Crystal	Space group	System	Functional	Remark	Substitution energy E<sub>sub</sub> [eV]
RbAgO2	C2/c	P substituting for O, 1 in 16	DFT (r2SCAN)	-	2.5
Zr2Ta2MoC5	Cm	P substituting for C (next to 6 Ta), 1 in 15	OFR2	doubtful: it includes the strain energy of another functional's geometry	1.2
orthorhombic Ag<sub>13</sub>In<sub>3</sub>	Amm2	Hg substitutional on In (next to 11 Ag and 1 In), 1 out of 6	PET-OMat-S (machine-learned potential)	-	0.3
Ti5Sn3	P63/mcm	Mn substituting for Ti (15-fold site), 1 in 20	PET-OMat-S (machine-learned potential)	-	1.2
tetragonal Nb<sub>4</sub>VRu	P4/mmm	Pt substitutional on Ru, 1 out of 4	DFT-PBEsol	-	-0.1
ilmenite-type zinc metatitanate	-	Hg substitutional on Zn, 1 out of 8	DFT-PBEsol	-	2.9
SnPtS2Te2	P3m1	As substituting for S (site 1 of 2), 1 in 8	r²SCAN+D3(BJ)	-	1.0
V4InC2As	P-6m2	Ti substituting for V (site 2 of 2), 1 in 16	hybrid DFT (HSE06)	-	-0.8
β-Ti3Au	Pm-3n	Mn substituting for Ti, 1 in 24	SevenNet-l3i5 (machine-learned potential)	-	0.6
Rb2NiAs2	C2/c	Au substituting for Ni, 1 in 6	hybrid DFT (HSE06)	doubtful: it includes the strain energy of another functional's geometry	1.0
Cu3SbSe4	I-42m	Bi substituting for Sb, 1 in 4	DFT (r2SCAN)	-	0.0
trigonal Hf<sub>3</sub>SSe<sub>3</sub>Te<sub>2</sub>	P3m1	Sb substitutional on S, 1 out of 4	PET-OMat-S (machine-learned potential)	doubtful: it includes the strain energy of another functional's geometry	2.8
Y2Au2Pb	P42/mnm	Ag substituting for Pb, 1 in 8	hybrid DFT (HSE06)	doubtful: it includes the strain energy of another functional's geometry	0.7
TiTaMo2	P4/mmm	Zr substituting for Ta, 1 in 8	DFT-PBEsol	-	0.7
L12 MnPt<sub>3</sub>	Pm-3m	Pd substitutional on Mn, 1 out of 8	r²SCAN+rVV10	doubtful	2.1
InAlS2	Ima2	Zn substituting for Al, 1 in 8	hybrid DFT (HSE06)	doubtful: it includes the strain energy of another functional's geometry	1.7
Ta5C2N3	Cm	Zr substituting for Ta (site 5 of 5), 1 in 15	r²SCAN-L	doubtful: it includes the strain energy of another functional's geometry	0.3
tetragonal Ti<sub>3</sub>Pd<sub>5</sub>	P4/mmm	Ta substitutional on Ti (next to 9 Pd and 5 Ti), 1 out of 12	hybrid DFT (HSE06)	-	0.9
indium antimonide-I	-	Cd substitutional on In, 1 out of 16	DFT (r2SCAN)	-	0.5
Sn2CN2O	Pccn	P substituting for O, 1 in 8	hybrid DFT (HSE06)	-	4.7
T′-lanthanum cuprate	I4/mmm	K substitutional on La, 1 out of 10	DFT (r2SCAN)	-	9.3
Y2CuAl3	P3m1	Zn substituting for Cu, 1 in 4	r²SCAN+rVV10	-	-0.4
hexagonal Hf<sub>2</sub>Zr<sub>3</sub>Sb<sub>3</sub>	P6<sub>3</sub>/mcm	Ta substitutional on Hf, 1 out of 8	r²SCAN+SOC	-	0.8
triclinic Cs<sub>2</sub>CaCd<sub>2</sub>Te<sub>4</sub>	P-1	Ba substitutional on Cs, 1 out of 8	DFT-PBEsol	-	0.0
Heusler MnCo<sub>2</sub>Ge	-	Ti substitutional on Co, 1 out of 16	DFT-PBEsol	doubtful	0.4
BaZnSn	P63/mmc	Al substituting for Zn, 1 in 8	hybrid DFT (HSE06)	-	0.3
rhombohedral CaGa<sub>2</sub>As<sub>2</sub>O<sub>7</sub>	R32	S substitutional on O (2-fold site), 1 out of 21	SevenNet-l3i5 (machine-learned potential)	-	2.4
monoclinic Mg<sub>3</sub>Cd<sub>2</sub>Zn<sub>3</sub>Se<sub>8</sub>	Pm	Hg substitutional on Zn (site 2 of 3), 1 out of 6	optB88-vdW	doubtful: it includes the strain energy of another functional's geometry	1.1
monoclinic Al<sub>5</sub>As<sub>3</sub>Sb<sub>2</sub>	Cm	Te substitutional on Sb (site 1 of 2), 1 out of 6	hybrid DFT (HSE06)	doubtful: it includes the strain energy of another functional's geometry	0.7
rhombohedral CaZn	R-3m	Ni substitutional on Zn, 1 out of 14	DFT (r2SCAN)	-	0.3
monoclinic Sr<sub>2</sub>MgPoO<sub>6</sub>	C2/m	Br substitutional on Po, 1 out of 4	vdW-DF2	doubtful: it includes the strain energy of another functional's geometry	5.0
rhombohedral CsLi<sub>2</sub>BiBr<sub>6</sub>	R-3	Ge substitutional on Bi, 1 out of 4	DFT (r2SCAN)	-	1.6